Q: What does DFT-r2SCAN give for CsSc3O5 in #62?
A: The mean surface energy of the equilibrium shape is 0.83 J/m², the share of the equilibrium shape on its main form of face is 50 %, the flatness of the equilibrium shape is 1.16, the elongation of the equilibrium shape is 1.23, the sphericity of the equilibrium shape is 0.90 and the formation energy of a 5 nm particle is -3.347 eV per atom.

Q: What does HSEsol give for NaPt2Au3O6 in #12?
A: The volume is 12.8 Å³ per atom.

Task: estimate the DFT-HSE06 result for scandium(III) molybdate in #167.
Answer: calculated least direct gap 5.19 eV

Q: What does DFT-HSE06 give for Mo2Sb2O11 in R32?
A: The calculated least direct gap is 4.68 eV.

Q: What does the study of doping limits (r2SCAN+rVV10, against HSE06's band edges) give for Mg3Se2I2 in #166?
A: The p-type doping limit above the valence-band top is 0.48 eV, the n-type doping limit below the conduction-band bottom is 0.10 eV and the higher doping limit is 0.48 eV.

Q: What does r2SCAN+rVV10 give for a (10-10)-oriented surface of (CS2)(S12) in #166?
A: The surface energy is 0.16 J/m².

Q: What does DFT-PBEsol give for the (011) surface of Rh2SiSb in P21/m?
A: The surface energy is 1.37 J/m².

Task: estimate the DFT-HSE06 result for Li3Ba5Ag2Te5F5 in #13.
Answer: calculated least direct gap 3.21 eV, calculated band gap with spin-orbit coupling 2.98 eV, density 5.52 g/cm³ and energy above competing phases 28 meV/atom